First-principles data

Compound; Symmetry; System; Theory; Mean lattice constant a (of the host's cell) [Å]
Mo; Im-3m; ordered alloy with Si on 1 of 16 Mo sites, neutral Mo15Si cell of symmetry Pm-3m; DFT-PBEsol; 3.117